DFT results

| formula | symmetry | system | theory | formation energy per atom [eV per atom] | measured |
|---|---|---|---|---|---|
| Ag16RhSn7Se16S8 | Pm | - | r2SCAN+rVV10 | -0.2 | - |
| CuSnPTe | R3m, no. 160 | - | r2SCAN+rVV10 | -0.1 | - |
| Ir$_{2}$Sn$_{3}$ | P6$_{3}$/mmc, no. 194 | - | r2SCAN | -0.3 | - |
| Cu$_{7}$Ge | P2$_{1}$/m, no. 11 | - | r2SCAN | 0.0 | - |
| MgSnAsP | Cc | - | r2SCAN+rVV10 | -0.4 | - |
| SrCaCdP$_{2}$ | Cmc2$_{1}$, no. 36 | - | r2SCAN | -1.1 | - |
| TaZn$_{3}$ | Pm$\bar{3}$m, no. 221 | - | PBEsol | -0.1 | - |
| Ti$_{16}$N$_{15}$ | Im$\bar{3}$m, no. 229 | treated as non-magnetic | r2SCAN | -1.9 | - |
| LiRu$_{2}$O$_{6}$ | P4$_{2}$/mnm, no. 136 | - | r2SCAN | -1.2 | - |
| Ba$_{3}$Bi$_{5}$ | Fdd2, no. 43 | - | r2SCAN+rVV10 | -0.9 | - |
| FeCu$_{2}$Al$_{4}$ | I4/mmm, no. 139 | - | r2SCAN | -0.2 | - |
| Ti$_{2}$Sn$_{3}$ | Cmce, no. 64 | - | r2SCAN | -0.3 | - |
| Cd$_{16}$Be$_{7}$RhO$_{24}$ | P1, no. 1 | - | r2SCAN | -1.6 | - |
| Sc$_{11}$Ge$_{10}$ | I4/mmm, no. 139 | - | r2SCAN | -0.9 | - |
| ScHf2N3 | P-3m1 | - | r2SCAN | -2.0 | - |
| InP | - | - | r2SCAN | -0.4 | formation enthalpy = -88.7 kJ/mol, or -0.46 eV/atom (298 K) |
| BaLa5Te8 | I-4 | - | PBEsol | -1.6 | - |
| Ba$_{2}$ZnP$_{2}$ | Ibam, no. 72 | - | r2SCAN+rVV10 | -1.1 | - |
| La5Os2O12 | C2/m | - | r2SCAN | -2.9 | - |
| K$_{2}$SiP$_{2}$ | Ibam, no. 72 | - | r2SCAN+rVV10 | -0.6 | - |
| Cr2NbO6 | P42/mnm | - | r2SCAN+U | -2.5 | - |
| Dy$_{3}$Cu$_{4}$Sn$_{4}$ | Immm, no. 71 | - | r2SCAN | -0.6 | - |
| zircon-type YCrO$_{4}$ | - | - | HSE06 | -2.6 | - |
| tetragonal Nb$_{5}$Ge$_{3}$ | - | - | r2SCAN+rVV10 | -0.6 | - |
| gamma-Ca$_{2}$SiO$_{4}$ | - | - | r2SCAN+rVV10 | -3.4 | formation enthalpy = -2328.4 kJ/mol (olivine, 298 K) |
| Zr$_{4}$RuPd | P4/mmm, no. 123 | - | r2SCAN | -0.5 | - |
| NbIn15As16 | I-43m | - | r2SCAN+rVV10 | -0.3 | - |
| Li$_{2}$ZnF$_{4}$ | C2/m, no. 12 | - | r2SCAN | -2.9 | - |
| rock-salt PrBi | - | - | r2SCAN | -1.2 | formation enthalpy = -47.8 kcal/mol (NaCl type) |
| AuSn$_{7}$Ge$_{16}$O$_{48}$ | C2, no. 5 | - | r2SCAN | -1.7 | - |
| SrGeSe$_{2}$ | Pmc2$_{1}$, no. 26 | - | r2SCAN+rVV10 | -1.3 | - |
| Ba$_{7}$HoAl$_{16}$O$_{32}$ | P1, no. 1 | - | r2SCAN0 | -3.4 | - |